DFT results

Formula	Space group	System	Method	Remark	Result
CF2Br⁻ + CF3 channel of dissociative attachment to C2F5Br in the gas phase	-	parent molecule: bromopentafluoroethane	PBE0-D3(BJ)//ωB97X-D3(BJ)	not checked against measurements	thermodynamic threshold energy at 0 K 1.63 eV
the gas-phase reaction Ga(NEtMe) → Ga(NHMe) + C2H4	-	-	PBE0-D3(BJ)	not checked against measurements	ΔH(298 K) of reaction 96.8 kJ mol⁻¹; ΔrS(298 K, 1 bar) 164 J/(mol K)
sixth intermediate in the aqueous cleavage of the Si-N bond of Si(NH2)F2-NH2 (a cluster model of silicon nitride) by water (helped by H3PO4)	-	3 further explicit waters, etchant at 1 mol/L, associative path; at this point: adduct	ωB97M-V/SMD//B3LYP-D4	-	Si-N Wiberg bond order (bond to the leaving group) 0.47; IAO atomic charge at the Si centre 1.89 e; IAO charge on the leaving N -0.76 e
model 2 of the SiO2/Si(110) interface	-	O atom (bonded to 2 Si at 1.61 to 1.62 Å with an angle of 122°; 3.3 Å from the defect's centre; 0.5 Å into the amorphous SiO2 from the interface) at a Si dangling bond (backed by three Si, a centre of the Pb family) (charge 0; spin moment 1 μB; 2.2 Å into the Si from the interface) in a stack	r²SCAN ΔSCF on HSE06 geometries	atoms' shifts narrowly missed their lab check; one small model of the interface; the mean of any spin-split line	oxygen 1s binding energy minus its average over the interior of the amorphous SiO2 lacking the defect -1.08 eV
amorphous SiO2 surface bearing 4.1 OH groups per nm²	-	reaction O-[C4H12NSi]* + HfCpCl3 → O-Hf(C5H5)Cl2* + [C4H12NSi]Cl (HfCpCl3 = trichloro(cyclopentadienyl)hafnium) at a full inhibitor layer of bis(dimethylamino)dimethylsilane (bound by SiMe2(NMe2)2 + H* → SiC4H12N* + C2H7N; 2.1 per nm²), at a gas pressure of 10 Pa, in a 1.45 nm² simulation cell	transition-state theory on r²SCAN+rVV10	not checked against measurements; one patch of a glass that a learned potential made; the slab has a lower form; with estimated vibrations	log10 A (s⁻¹), reaction from the adsorbed state, 250 °C 11.2; log10 k_fwd (k_fwd in s⁻¹, adsorbed reactant) at 250 °C -10.7
alpha-Al2O3	R-3c	C on Al's site next to Zn on Al's site, charge 0, C1 symmetry, local vibrational mode: the 2nd highest of 3	r2SCAN	-	fractional contribution of the defect's carbon atom to the kinetic energy of the mode 0.74; fractional contribution to the kinetic energy of the mode from one oxygen atom located 1.30 Å from the defect carbon 0.11; fractional contribution to the kinetic energy of the mode from one oxygen atom located 1.32 Å from the defect carbon 0.09; fractional contribution to the kinetic energy of the mode from one oxygen atom located 1.27 Å from the defect carbon 0.03; angle between the c axis and the displacement of the defect C atom 89 degrees
magnesium-doped GaAs (F-43m) with a dopant concentration of 6.9×10²⁰ atoms/cm³ (3.12% of the gallium replaced)	-	periodic charge-neutral doping, pristine r2SCAN lattice constants, SOC not included	LAK on r²SCAN geometries	not checked against measurements	Fermi level penetration into the valence band (rigid bands of the pure host, same hole density) 0.222 eV; N(E_F) of the undoped host with rigid bands at the same hole concentration 4.9e+21 per eV per cm³
a single Cu adatom at an A step (with a square microfacet), with Ru in every second site of its edge, of Cu(111)	-	-	RPBE	the same calculation in r2SCAN+rVV10 missed its lab check on metal adatoms; the added element's arrangement is assumed	E_ads(step foot) relative to the gas-phase atom (negative = exothermic) -2.997 eV